{"formula": "tetragonal Ba2AuZn3Al4", "sg": "P-4m2", "xc": "r2SCAN", "colour CIELAB (L*)": 79, "colour CIELAB (a*)": 0.00, "colour CIELAB (b*)": 2, "colour CIELAB (C*)": 2}
{"formula": "AgCuAs2Se4", "sg": "Fmm2", "xc": "r2SCAN+rVV10", "absorption of a small sphere in water (400 to 700 nm) [μm²/μm³]": 20, "absorption of a small sphere in water (700 to 1350 nm) [μm²/μm³]": 4.2}
{"formula": "tetragonal Ti3PtO", "sg": "I4/mcm", "xc": "r2SCAN", "nearest neighbours (Ti–O) [Å]": 2.04, "nearest neighbours (Ti–Pt) [Å]": 2.69}
{"formula": "YAu6In", "sg": "Pmm2", "xc": "r2SCAN", "nearest neighbours (Au–Au) [Å]": 2.84, "nearest neighbours (Au–In) [Å]": 2.94, "nearest neighbours (Y–Au) [Å]": 2.94}
{"formula": "carlfriesite (CaTe3O8)", "xc": "r2SCAN", "mean Bader charge (Ca) [e]": 1.66, "mean Bader charge (Te) [e]": 2.78, "mean Bader charge (O) [e]": -1.25}
{"formula": "monoclinic Y6Sn2TeSe3", "sg": "C2/m", "xc": "HSE06", "calculated band gap [eV]": 0.00}
{"formula": "monoclinic Ta3Mo5", "sg": "P2/m", "xc": "r2SCAN", "electrons per atom (filled shells, Ta 5d)": 3.9, "band centre from the Fermi level (filled shells, Ta 5d) [eV]": -2.32, "electrons per atom (filled shells, Mo 4d)": 5.2, "band centre from the Fermi level (filled shells, Mo 4d) [eV]": -2.35}
{"formula": "orthorhombic RbBi3O4Cl2", "sg": "Amm2", "xc": "r2SCAN shifted to the HSE06 gap", "onset of direct absorption at 1 per μm [eV]": 3.82, "calculated onset above band gap [eV]": 0.26, "onset of direct absorption at 10 per μm [eV]": 4.60, "direct absorption at 589 nm [per μm]": 0.00, "efficiency of an ideal solar cell 0.5 μm thick by direct absorption [%]": 0.3}
{"formula": "orthorhombic C2H10BGa", "sg": "P212121", "xc": "r2SCAN+rVV10", "quadrupole coupling size (B) [MHz]": 0.936, "highest NQR line (B) [MHz]": 0.475}
{"formula": "monoclinic Sc5GeSe5", "sg": "C2/m", "xc": "r2SCAN", "electrons per atom (filled shells, Se 4p)": 4.8, "band centre from the Fermi level (filled shells, Se 4p) [eV]": -4.09}
{"formula": "LuH3", "sg": "P-3c1", "xc": "r2SCAN", "remark": "metallic, and in good metals electrons carry most of the heat", "bulk over shear modulus": 1.37, "longitudinal sound speed [km/s]": 4.53, "transverse sound speed [km/s]": 2.75, "mean sound speed [km/s]": 3.04, "Debye temperature [K]": 442, "minimum lattice thermal conductivity [W/(m K)]": 1.3}
{"formula": "tetragonal WAl14", "sg": "P42/mnm", "xc": "r2SCAN", "width of hyperbolic range [eV]": 0.00, "mean interband ε2 from 800 to 2500 nm": 103}
{"formula": "monoclinic GeBr2", "sg": "P21/c", "xc": "r2SCAN+rVV10", "electron density of states mass [m_e]": 0.61, "effective density of conduction states at 300 K [per cm³]": 1.2e+19, "distance to the next conduction band [eV]": 0.20, "hole mass [m_e]": 2.6, "hole density of states mass [m_e]": 4.3, "effective density of valence states at 300 K [per cm³]": 2.3e+20}
{"formula": "rhombohedral Co3AuSi6", "sg": "R-3m", "xc": "r2SCAN", "volume [Å³/atom]": 13.4}
{"formula": "orthorhombic La4Rh3Au", "sg": "Pmm2", "xc": "r2SCAN", "calculated band gap [eV]": 0.00}
{"formula": "tetragonal Zn2AsAt", "sg": "I-42d", "xc": "r2SCAN+rVV10 shifted to the HSE06 gap", "refractive index at 589 nm (across c)": 3.10, "refractive index at 589 nm (along c)": 3.12}
{"formula": "cubic Sr3Ni4Ga4", "sg": "I-43m", "xc": "r2SCAN", "reflectance (450 nm) [%]": 46, "reflectance (550 nm) [%]": 53, "reflectance (633 nm) [%]": 50, "reflectance (650 nm) [%]": 49}
{"formula": "monoclinic Na2U2SnSe6", "sg": "C2/m", "xc": "r2SCAN+rVV10", "volume [Å³/atom]": 28.1}
{"formula": "Ti2CrIr2AuAl2", "sg": "P-4m2", "xc": "r2SCAN", "shear modulus [GPa]": 74.9, "Young's modulus [GPa]": 199, "Poisson ratio": 0.33, "density [g/cm³]": 11.2, "hydrostatic bulk modulus [GPa]": 190, "universal anisotropy index": 1.4}
{"formula": "CaAl2Se2S2", "sg": "Cccm", "xc": "r2SCAN shifted to the HSE06 gap", "refractive index at 589 nm (along a)": 2.37, "refractive index at 589 nm (along b)": 2.24, "refractive index at 589 nm (along c)": 2.31}
{"formula": "tetragonal BaPt3In4", "sg": "P4/mmm", "xc": "r2SCAN", "states at the Fermi level per eV per atom of its element (Ba 5d)": 0.55, "states at the Fermi level per eV per atom of its element (Pt 5d)": 0.29, "states at the Fermi level per eV per atom of its element (In 5s)": 0.079, "states at the Fermi level per eV per atom of its element (In 5p)": 0.42}
{"formula": "monoclinic RbNbOBr2Cl2", "sg": "C2", "xc": "r2SCAN+rVV10", "hole mass (along b) [m_e]": 0.93, "hole mass (at 25° from [101]) [m_e]": 2.1, "hole mass (at 2° from [10−1]) [m_e]": 29}
{"formula": "monoclinic Sr2InWO6", "sg": "P21/c", "xc": "r2SCAN+U", "electron effective mass [m_e]": 4.40}
{"formula": "CaSn2I6", "sg": "R-3m", "xc": "r2SCAN+rVV10", "volume [Å³/atom]": 40.6}
{"formula": "tetragonal ScZr2Cu3", "sg": "P4/mmm", "xc": "r2SCAN", "plasma frequency [eV]": 3.76, "rms Fermi velocity [×10⁵ m/s]": 3.86, "resistivity times mean free path [×10⁻¹⁶ Ω m²]": 14.6, "lowest plasma frequency [eV]": 3.31, "highest plasma frequency [eV]": 3.96, "resistivity times mean free path along best axis [×10⁻¹⁶ Ω m²]": 13.7}
{"formula": "cubic Ti6PdGaN2", "sg": "Fm-3m", "xc": "r2SCAN", "site moments (Ti) [μB]": 0.18, "site moments (Pd) [μB]": 0.09}
{"formula": "tetragonal Y2NiIr4Ga3", "sg": "P-4m2", "xc": "r2SCAN", "mean Bader basin volume (Y) [Å³]": 14.9, "mean Bader basin volume (Ni) [Å³]": 13.1, "mean Bader basin volume (Ir) [Å³]": 23.0, "mean Bader basin volume (Ga) [Å³]": 13.0}
{"formula": "monoclinic Be2(BO3)(OH)·H2O", "sg": "Cc", "xc": "r2SCAN+rVV10", "mean Bader basin volume (Be) [Å³]": 1.3, "mean Bader basin volume (H) [Å³]": 1.7, "mean Bader basin volume (B) [Å³]": 1.7, "mean Bader basin volume (O) [Å³]": 15.6}
{"formula": "tetragonal In2AlSb3", "sg": "I-4m2", "case": "Sb-121 Moessbauer spectrometry", "xc": "r2SCAN+rVV10", "mean isomer shift against InSb [mm/s]": 0.81}
{"formula": "monoclinic Li4Ni5Co3O16", "sg": "Cm", "xc": "r2SCAN+U", "electrons per atom (filled shells, Ni 3d)": 8.0, "band centre from the valence band top (filled shells, Ni 3d) [eV]": -3.58, "electrons per atom (filled shells, Co 3d)": 6.9, "band centre from the valence band top (filled shells, Co 3d) [eV]": -3.77, "electrons per atom (filled shells, O 2p)": 5.0, "band centre from the valence band top (filled shells, O 2p) [eV]": -3.39}
{"formula": "monoclinic Zr2ZnGe2", "sg": "C2/m", "xc": "r2SCAN", "reflectance (450 nm) [%]": 47, "reflectance (550 nm) [%]": 50, "reflectance (633 nm) [%]": 51, "reflectance (650 nm) [%]": 51}
{"formula": "trigonal TiMo2Se2S4", "sg": "P3m1", "xc": "r2SCAN+rVV10", "nearest neighbours (Mo–S) [Å]": 2.42, "nearest neighbours (Ti–Se) [Å]": 2.51}